Calculated properties

Calculations on a near-interface Ge dangling bond with two Si and one Ge back-bonds at SiO2 on strain-relaxed Si0.5Ge0.5(001) (0.5 Å into the Si0.5Ge0.5 from interface 2, total charge 0, reaction: Ge-H + HCl → Ge-Cl + H2) with HSE06 (remark: one path at one site in one model; the start differs between HSE06 and r2SCAN; not checked against measurements) yield a relative energy of the initial configuration (zero: neutral passivated defect alone + gaseous HCl) of 0.49 eV.
Calculations on an As DB with one Al, one Ga and one In back bond near the Al2O3/As-terminated In0.5Ga0.5As(001) interface (1.0 Å into the In0.5Ga0.5As from interface 2, the lower As-terminated (001) face of In0.5Ga0.5As against Al2O3, total charge 0, reaction: As-H + HCl → As-Cl + H2) with HISS (remark: one path at one site in one model; an end point may not be fully relaxed; not checked against measurements) yield a relative energy of the initial configuration (zero: neutral passivated defect alone + gaseous HCl) of 1.53 eV and an asymptotic reaction energy (separated reactants to separated products) of 0.43 eV.
Calculations on an unsaturated bond on a Si atom bonded to three O atoms, close to the interface of SiO2 on Si0.75Ge0.25(110) strained to match Si (4.3 Å into the amorphous SiO2 from interface 2, total charge 0, reaction: Si-H + HCl → Si-Cl + H2) with r2SCAN+rVV10 (remark: one path at one site in one model; the reactants have a lower arrangement; not checked against measurements) yield a relative energy of the initial configuration (zero: neutral passivated defect alone + gaseous HCl) of 0.68 eV.
Calculations on a Si dangling bond (backed by three C) near the interface of nitrided SiO2 on the polar faces of 4H-SiC (0.7 Å into the 4H-SiC from interface 1, the Si face, (0001), of 4H-SiC against nitrided SiO2, total charge 0, reaction: Si-H + HCl → Si-Cl + H2) with HSE06 (remark: one path at one site in one model; not checked against measurements) yield a relative energy of the initial configuration (zero: neutral passivated defect alone + gaseous HCl) of 1.63 eV, a transition-state energy relative to the isolated neutral passivated site and gas-phase HCl of 2.79 eV and an asymptotic reaction energy (separated reactants to separated products) of -0.27 eV.